First-principles data

We ran r2SCAN+rVV10 on one N2 molecule on pristine freestanding 1L InSe (remark: r2SCAN+rVV10 missed its lab check on the few such cases measured; bonds of the sheet break open) and found that its ΔE (free gas → permeation TS) is 3.47 eV, its permeation barrier from the physisorbed state is 3.55 eV and its barrier from the energy minimum inside the pore to the highest point along the translocation pathway is 1.11 eV.

We ran RPBE-D3(0) on r2SCAN+rVV10 geometries on a single H2S molecule on freestanding graphene with a pore formed by removing two fused rings (ten carbons) and capping each of the 8 edge atoms with one H (remark: r2SCAN+rVV10 missed its lab check on the few such cases measured; a lower path may be missing; partly strain, at r2SCAN+rVV10's lattice constant) and found that its ΔE (free gas → permeation TS) is 0.00 eV and its permeation barrier from the physisorbed state is 0.31 eV.

When one H2S molecule on free-standing monolayer 1H-MoS2 with a vacancy of one Mo and all its six S neighbours is calculated with RPBE-D3(0) on r2SCAN+rVV10 geometries (remark: r2SCAN+rVV10 missed its lab check on the few such cases measured; the empty opening is metastable; one such state, which may not be the lowest), the ΔE_diss for dissociative adsorption, negative if exothermic from the free gas is -3.31 eV.